DFT results

crystal & case & theory & Hirshfeld charge on each Si atom [e] & Hirshfeld spin population on each Si atom \\
\hline
gaseous Si2⁻ & doublet, anion of: disilicon & ωB97X-D3(BJ) & -0.50 & 0.50 \\